antifluorite Rb2Se
functional: r2SCAN
relative total energy ΔE of the rutile structure: 113 meV atom⁻¹